A substitutional Bi dopant in trigonal tellurium (P3$_1$21, #152) was studied in DD-RSH-CAM, where its distance from the Bi atom to its nearest neighbour, Te (charge -1) equals 2.96 Å and its displacement of the Bi atom from the lattice site (charge -1) equals 0.19 Å.

Within DFT-HSE06, Co on Hf's site in HfZrO4 (Pc) (polar orthorhombic phase, Hf and Zr in alternate (001) planes, charge 0, spin 5/2, about C1 symmetry, nucleus: Hf with 7 O at 2.01 to 2.35 Å, 3.97 Å from the atom with the most spin) (remark: hardly checked against measurements for such a metal; a lower, rearranged state exists; the isotropic part lacks core polarization) is found to have an isotropic ¹⁷⁷Hf hyperfine coupling a of -2.29 MHz and an axial ¹⁷⁷Hf hyperfine coupling b (A∥ = a + 2b) of -0.04 MHz.

Within LAK on r²SCAN geometries, a Ga atom (bonded to 4 O; 3.63 Å from the defect) at an O vacancy holding one H (charge +1; as H on metal; the missing O was bonded to 3 Ga; nearest metals Ga at 1.5 Å, Ga at 1.9 Å, Ga at 3.4 Å, Ga at 3.6 Å and Ga at 3.6 Å) in In-Ga-O in the amorphous phase (In:Ga at. ratio 1:5) (remark: such values missed their lab check; a learned potential made the glass; includes a lasting rearrangement of the glass) is found to have a quadrupole coupling C_Q of ⁷¹Ga of 29.9 MHz.

Within DFT-PBEsol, a 2-atom Re cluster on bare Ta-terminated θ-TaN(0001) (most stable of the structures adsorbed flat) is found to have a shortest Re-Re distance within the cluster of 2.83 Å, a shortest distance to a surface Ta atom of 2.51 Å, a net Bader charge on the cluster of -1.41 e, a net Hirshfeld spin moment on the cluster of 0.0 μB and an adhesion energy against the free cluster frozen in this shape (positive if bound) of 13.58 eV.

Within ωB97X-D3(BJ), the formation of Sc(GeH$_2$Cl)Cl$_2$ from ScCl$_3$ and GeH$_2$ via gas-phase insertion (remark: the bond is only partly broken in the product) is found to have a Sc-Cl distance (broken bond, in the product) of 2.43 Å, a Sc-Cl Mayer bond order (broken bond, in the product) of 0.64, a Sc-Ge distance (new bond in the product) of 2.66 Å, a Sc-Ge Mayer bond order (new bond in the product) of 0.72, a Ge-Cl distance (new bond in the product) of 2.41 Å and a Ge-Cl Mayer bond order (new bond in the product) of 0.53.

Within r²SCAN on r²SCAN+rVV10 geometries, an O atom (bonded to H and C) of intact adsorbed acetic acid on clean Cu(100) (at a coverage of 0.99/nm²) is found to have a Bader charge of O (ground state) of -1.24 e, a Bader charge of O (with the core hole, counting its charge) of -0.82 e and an adsorbate's gain of Bader electrons with the core hole (which overstates the charge transfer) of 0.64.

the AbC AbC-stacked PtSSe/PtSe$_2$ heterobilayer with PtSSe on top, ordered S-Pt-Se from the bottom (site letters run upward, cations lowercase and anions uppercase, layers constrained to equal in-plane lattice constants) was studied in rev-vdW-DF2 with spin-orbit coupling (remark: not checked against measurements), where its valence band maximum relative to the vacuum above (at 0.21 of the way from Γ to K) equals -4.782 eV, its share of the valence band maximum on layer 1 from the bottom equals 64 %, its share of the valence band maximum on layer 2 from the bottom equals 36 %, its conduction band minimum relative to the vacuum above (at 0.52 of the way from Γ to M) equals -4.529 eV, its share of the conduction band minimum on layer 1 from the bottom equals 34 % and its share of the conduction band minimum on layer 2 from the bottom equals 66 %.

one adsorbed Re atom on an Al(111) substrate was studied in transition-state theory on r²SCAN+rVV10 (remark: this method missed its lab check on barriers; the adatom is metastable, as it's lower once it enters or rearranges the surface; functionals disagree on its spin; the prefactor is assumed, and may be tenfold off), where its rate per path of hopping in the easiest direction (25 °C) equals 1.1e+08 s⁻¹, its rate per path of hopping in the easiest direction (100 °C) equals 1.3e+09 s⁻¹, its rate per path of hopping in the easiest direction (250 °C) equals 2.2e+10 s⁻¹ and its rate per path of hopping in the easiest direction (400 °C) equals 1.1e+11 s⁻¹.

the gas-phase dissociative electron attachment e⁻ + Mn(OH)(Me-amd) → Mn(Me-amd)⁻ + OH (Me-amd: N,N'-dimethylacetamidinato) was studied in ωB97M-V//ωB97X-D3(BJ) (remark: not checked against measurements), where its thermochemical threshold energy at 0 K equals 4.06 eV.

An O atom (bonded to 1 Si at 1.63 Å and 2 In at 2.19 to 2.44 Å; 3.4 Å from the defect's centre; 1.8 Å into the amorphous InGaZnO4 from the interface) at an O vacancy with added N (charge -1; 1.3 Å into the amorphous InGaZnO4 from the interface) in a stack of amorphous SiO2 on amorphous InGaZnO4 was studied in HSE06 ΔSCF (remark: atoms' shifts narrowly missed their lab check; one small model of the interface), where its core-level O 1s binding-energy shift (relative to the same atom without the defect) equals -0.57 eV.

Within r²SCAN on HSE06 geometries, a N–Ga defect pair (N$_{As}$–Ga$_{As}$) in gallium arsenide (charge 0, spin 1, about Cs symmetry, nucleus: As with 4 Ga at 2.44 to 2.56 Å, 3.81 Å from the atom with the most spin, mean of 2 alike) (remark: the ground state is unsure) is found to have a quadrupole coupling eQVzz/h of ⁷⁵As of 18.3 MHz and a net spin on the atom (in its Voronoi cell) of 0.038 electrons.

The etch step Cl2(g) → Cl (held as an anion, near the surface but with no covalent bond to it) + Cl (on the site's own Si and its neighbour Si), with the surface's Si-Si (the named bond) parted (the first reaction of Cl2 near the Si-Si dimer bond of (*Si)2(*SiCl)SiCl; biaxially strained by -2%) on Si(100)-(2×1), with one Cl on each dimer atom (1.14 nm² cell) was studied in r²SCAN+rVV10 (remark: its k-points omit Γ, so the gap may be too wide), where its highest occupied level of the slab (before the step, relative to vacuum) equals -6.03 eV and its lowest unoccupied level of the slab (before the step, relative to vacuum) equals -4.59 eV.

a t-HfO$_2$ (112) slab in vacuum (P42/nmc, 8 cation layers) (orientation given for a 3.6 × 3.6 × 5.2 Å bulk cell, each surface carrying 3 adsorbed HF per 36 Å²) was studied in r²SCAN+rVV10 (remark: not checked against measurements; the bare film is only metastable; it may have no barrier to the lower form; only metastable), where its energy change from the bare film (per HF taken up, negative if favorable) equals -2.292 eV.

Mg on B's site next to interstitial H in h-BN (P63/mmc) (at the measured lattice, charge 0, atom: N with 2 B at 1.39 to 1.40 Å and 1 Mg at 1.91 Å, 1.6 Å from the defect) was studied in r²SCAN ΔSCF (remark: such values missed their lab check), where its core-level N 1s binding-energy shift (relative to the perfect crystal) equals -2.23 eV, its initial-state part of the N 1s shift (relative to the perfect crystal) equals -2.15 eV and its final-state (screening) part of the N 1s shift (relative to the perfect crystal) equals -0.08 eV.

an intermediate of the gas-phase abstraction MoO2Cl2 + GeH3 → MoO2Cl + GeH3Cl (doublet, both the original and the newly formed bonds present) was studied in ωB97M-V//ωB97X-D3(BJ) (remark: not checked against measurements), where its enthalpy at 298 K relative to the separated reactants equals -80.0 kJ/mol.

The band of the symmetric Ir-C stretch of CH bonded to two C and Ir (one mode per cell) at the reacting site after the step O-H* + Ir(MeCp)(chd) → O-Ir(chd)* + MeCpH (chd = 1,3-cyclohexadiene) on α-cristobalite SiO2(101) with 4.9 single silanols per nm² (1.6 nm² cell) was studied in rev-vdW-DF2 (remark: not checked against measurements; the product may have lower forms), where its infrared intensity (per cell, field normal to the surface) equals 3.2 km/mol.

gaseous NiMe2(tmeda) (name: dimethyl(tetramethylethylenediamine)nickel) was studied in G0W0@ωB97X-D3(BJ)//ωB97X-D3(BJ) (remark: not checked against measurements), where its binding energy of occupied level 19 (counted from the highest, with levels of like energy grouped) equals 16.1 eV, its binding energy of occupied level 20 (counted from the highest, with levels of like energy grouped) equals 16.6 eV, its binding energy of occupied level 21 (counted from the highest, with levels of like energy grouped) equals 17.3 eV, its binding energy of occupied level 22 (counted from the highest, with levels of like energy grouped) equals 19.6 eV, its binding energy of occupied level 23 (counted from the highest, with levels of like energy grouped) equals 19.6 eV and its binding energy of occupied level 24 (counted from the highest, with levels of like energy grouped) equals 20.2 eV.

Within DFT-r2SCAN, an O atom (bonded to 4 In; 2.93 Å from the defect) at an O vacancy with one H 3.9 Å away (charge -1; as H on metal; the missing O was bonded to 1 In, 2 Ga and 1 Zn; the metals nearest to the vacant site are Ga at 1.8 Å, In at 2.0 Å, In at 2.2 Å, Zn at 2.5 Å and In at 3.2 Å) in amorphous oxide with a metal composition of In:Ga:Zn = 1:2:1 (remark: not checked against measurements; a learned potential made the glass; the structure isn't a minimum in HSE06; metals trap two of the electrons, and in HSE06 such forms are almost never as stable as charge +1; without the cell's charged background, about 0.2 eV higher per unit of positive charge; with the core hole its sign may differ) is found to have an initial-state O 1s binding-energy shift (relative to its element's mean in the defect-free film) of -0.24 eV and an initial-state O 1s binding-energy shift (relative to the same atom without the defect) of -0.21 eV.

Within HSE06 on r²SCAN geometries, a Ga atom (bonded to 5 O; 3.92 Å from the defect) at an O vacancy (charge 0; the missing O was bonded to 1 In and 2 Ga; nearest metals Ga at 1.5 Å, In at 1.9 Å, Ga at 2.4 Å, Ga at 3.3 Å and Ga at 3.7 Å) in amorphous oxide with a metal composition of In:Ga:Zn = 2:3:1 (remark: such values missed their lab check; a learned potential made the glass) is found to have a quadrupole coupling C_Q of ⁷¹Ga of -37.3 MHz.

A Si–Ge defect pair (Si$_{Y}$–Ge$_{Y}$) in C-type yttrium oxide (charge +1, spin 1/2, on the Y site with 6 O at a mean 2.28 Å and the Y site with 6 O at a mean 2.28 Å, about C1 symmetry, nucleus: Si with 4 O at 1.66 to 1.69 Å, part of the defect, 3.97 Å from the atom with the most spin) was studied in DFT-HSE06 (remark: this charge is never the stable one; the isotropic part lacks core polarization), where its isotropic ²⁹Si hyperfine coupling a equals -0.86 MHz and its axial ²⁹Si hyperfine coupling b (A∥ = a + 2b) equals 0.20 MHz.

Ag replacing N in hexagonal AlNTi$_2$ (P6$_3$/mmc, #194) was studied in PBEsol on r²SCAN geometries (remark: not checked against measurements), where its solution energy (against bulk Ag and N2) equals 9.96 eV.

Within RPBE//r²SCAN+rVV10, the reaction Ni* + 2 Cl* + HNMe2(g) → NiCl(NMe2)(g) + HCl(g) at the added Ni atom (originally bonded to 4 Cl) on (10$\bar{1}$4) NiCl$_2$ with one additional NiCl$_2$ unit (cell area 1.44 nm²) (remark: r2SCAN+rVV10 missed its lab check on which materials etch; its electronic state is in doubt) is found to have an overall reaction energy per atom removed of 0.86 eV.

A Be–B defect pair (Be$_{Si}$–B$_{C}$) in 4H-silicon carbide (4H polytype, charge -2, spin 1/2, on the hexagonal site of Si and the quasi-cubic site of C, about Cs symmetry, nucleus: Be with 3 C at 1.85 Å and 1 B at 2.12 Å, part of the defect, 2.12 Å from the atom with the most spin) was studied in DD-PBE0 on HSE06 geometries, where its isotropic ⁹Be hyperfine coupling a equals -6.33 MHz, its axial ⁹Be hyperfine coupling b (A∥ = a + 2b) equals -3.32 MHz, its quadrupole coupling eQVzz/h of ⁹Be equals 1.08 MHz and its net spin on the atom (in its Voronoi cell) equals 0.164 electrons.

Within ωB97X-D3(BJ), gaseous Se(OiPr)2 (name: diisopropoxoselenium) is found to have a Hirshfeld charge on the Se atom of 0.21 e and a Hirshfeld charge on each isopropoxo ligand of -0.11 e.

BAs (F-43m) with 6.25% of the As atoms replaced by Se (2.3×10²¹ cm⁻³) (without spin-orbit coupling, periodic arrangement of neutral dopant atoms, undoped bulk r2SCAN cell dimensions) was studied in DFT-r2SCAN (remark: the same calculation in HSE06 missed its lab check), where its calculated change in the band gap on doping (between the host-like band edges) equals -0.016 eV.

Within DFT-r2SCAN, an extra Pt atom in amorphous fluorosilicate glass (SiOF) with 7% F (charge -1 e, most stable site in each amorphous cell, cell-averaged) (remark: the glass is a bond-switching model) is found to have a Bader charge of Pt of -0.68 e and a net spin moment of 1 μB.

Within DFT-r2SCAN, a Ga atom (bonded to 5 O; 2.51 Å from the defect) at interstitial H (charge +1; as a hydroxyl; nearest metals Ga at 2.5 Å, In at 2.5 Å, Ga at 2.8 Å, Zn at 2.9 Å and In at 2.9 Å) in amorphous oxide with a metal composition of In:Ga:Zn = 2:1:3 (remark: such values missed their lab check; a learned potential made the glass) is found to have a quadrupole coupling C_Q of ⁷¹Ga of -7.7 MHz and a field-gradient asymmetry η of 0.76.

Within detailed balance with unit sticking on RPBE//rev-vdW-DF2, NH$_3$ on the Al-terminated (110) surface of D0₂₃ ZrAl$_3$ (remark: the same calculation in rev-vdW-DF2 missed its lab check on binding energies) is found to have a log10 of the desorption rate constant in s⁻¹ (200 °C) of 9.4, a log10 of the desorption rate constant in s⁻¹ (300 °C) of 10.3 and a log10 of the desorption rate constant in s⁻¹ (400 °C) of 11.0.

Within DFT-r2SCAN, an In atom (with a share of the trapped electrons; neighbours O at 2.13, 2.13, 2.28 and 2.31 Å; nearest metal In at 2.91 Å; 1.91 Å from the defect) at an O vacancy with one H 3.4 Å away (charge -1; as H on metal; the missing O was bonded to 2 In, 1 Ga and 1 Zn; the metals nearest to the vacant site are In at 1.9 Å, In at 1.9 Å, In at 2.5 Å, Zn at 2.5 Å and Ga at 3.3 Å) in amorphous In-Ga-Zn oxide (In:Ga:Zn = 3:1:1) (remark: a learned potential made the glass; metals trap two of the electrons, and in HSE06 such forms are almost never as stable as charge +1) is found to have a gain of s electrons in the atom's sphere (relative to the same atom without the defect) of 0.13.

An O atom (bonded to 1 In and 3 Zn; 2.51 Å from the defect) at an O vacancy with one H 2.1 Å away (charge -1; as H on metal; the missing O was bonded to 2 In and 2 Zn; the metals nearest to the vacant site are Zn at 1.7 Å, In at 2.0 Å, Zn at 2.3 Å, In at 2.6 Å and Zn at 2.6 Å) in In-Zn-O in the amorphous phase (In:Zn at. ratio 1:3) was studied in DFT-r2SCAN (remark: such values missed their lab check; a learned potential made the glass; it may ionize in a larger cell; metals trap two of the electrons, and in HSE06 such forms are almost never as stable as charge +1; the sign means little, as η is near 1), where its quadrupole coupling C_Q of ¹⁷O equals -2.79 MHz and its field-gradient asymmetry η equals 0.94.

Within DFT-HSE06, Y replacing Si in β-silicon nitride (charge -2, spin 1/2, about Cs symmetry, nucleus: Si with 4 N at 1.72 to 1.73 Å, 7.54 Å from the atom with the most spin) (remark: this charge is never the stable one; the isotropic part lacks core polarization) is found to have a principal ²⁹Si hyperfine value (smallest in size) of -9.58 MHz, a principal ²⁹Si hyperfine value (middle in size) of -9.67 MHz and a principal ²⁹Si hyperfine value (largest in size) of -11.3 MHz.

Within rev-vdW-DF2, MoBr4 adsorbed on Si-terminated Mo3Si(110) precovered with 17.7 Si per nm² (1.35 nm² cell) (remark: the surface itself rearranges; the search may have missed a lower arrangement of the layer) is found to have a net Bader charge on the adsorbate of -1.22 e, a work function change on adsorption of 0.50 eV and a highest harmonic wavenumber of the adsorbate of 255 cm-1.